First-principles data

DFT (PBE) gives the (010) surface of TaNb2WO8 (Cmm2) (3.5 Å film) (remark: doubtful) an electronic DOS in a window of about ±0.2 eV centered on the Fermi energy of 0.398 states/eV per atom.

r2SCAN meta-GGA gives AlIn3BP5 (Cm, #8) an average nearest-neighbor distance around In (CN = 4) of 2.532 Å and an average nearest-neighbor distance around Al (CN = 4) of 2.366 Å.